First-principles data

We ran PET-OMat-S (machine-learned potential) on K2Tl3InBr6 (C2) and found that its shear modulus (Hill average) is 6.63 GPa, its Young's modulus (Hill average) is 17.30 GPa, its highest zone-centre vibration of the computed cell is 110.7 cm⁻¹, its energy of mixing from KTl2Br3 and KIn2Br3 in the Immm structure is -0.028 meV/atom, its Poisson's ratio (Hill average) is 0.304 and its longitudinal speed of sound in a polycrystal is 2.252 km/s. When Ta2WMoC4 (Pmm2) is calculated with MACE-MPA-0 (machine-learned potential), the shear modulus (Hill average) is 147.3 GPa, the Young's modulus (Hill average) is 389.9 GPa, the Poisson's ratio (Hill average) is 0.324, the longitudinal speed of sound in a polycrystal is 6.538 km/s, the transverse speed of sound in a polycrystal is 3.338 km/s and the elastic Debye temperature is 503.2 K.